Task: estimate the r²SCAN result for the (001) surface of Ra2AuO3 in Immm (20.1 Å film).
Answer: DOS within ~0.2 eV of E_F 0.068 states/eV per atom